We ran r2SCAN+rVV10 on Ce-doped tetragonal Hf0.5Zr0.5O2 (P42/nmc) with 6.25% of the cation sites substituted (coherent with the (111) plane of the polar phase at -2% biaxial strain, in its own most stable orientation, one SQS supercell (Hf15Zr15Ce2O64)) (remark: not checked against measurements; the tetragonal cell is distorted, and is tetragonal only on average) and found that its shortest cell edge in the pseudocubic setting is 5.129 Å, its intermediate edge length of the pseudocubic cell is 5.136 Å and its longest pseudocubic axis is 5.288 Å.